Simulation summary

HSE06 gives the Cr_Si defect in 3C-SiC (No. 216) (3C polytype, charge +1, spin 1/2, about D2d symmetry, nucleus: Si with 4 C at 1.88 to 1.90 Å, 3.1 Å from the atom with the most spin, mean of 8 alike) (remark: the isotropic part lacks core polarization) a ²⁹Si isotropic hyperfine coupling constant of -23.6 MHz and a silicon-29 dipolar hyperfine coupling constant (A∥ − A_iso)/2 of -1.73 MHz.
DD-PBE0 on HSE06 geometries predicts that the Mn_i-Au_Si complex in diamond cubic Si (charge 0, spin 2, about Cs symmetry, nucleus: Si with 4 Si at 2.33 to 2.36 Å, 4.83 Å from the atom with the most spin, mean of 2 alike) (remark: sensitive to the k-mesh; the isotropic part lacks core polarization) has a ²⁹Si isotropic hyperfine coupling constant of -8.27 MHz and a silicon-29 dipolar hyperfine coupling constant (A∥ − A_iso)/2 of -0.84 MHz.
HSE06 predicts that vanadium (V, which isn't a vacancy) on Si's site in beta-Si3N4 (P63/m) (charge -1, spin 1, about Cs symmetry, nucleus: Si with 4 N at 1.69 to 1.75 Å, 3.16 Å from the atom with the most spin, mean of 2 alike) (remark: the isotropic part lacks core polarization) has a ²⁹Si isotropic hyperfine coupling constant of -11.4 MHz and a silicon-29 dipolar hyperfine coupling constant (A∥ − A_iso)/2 of -0.87 MHz.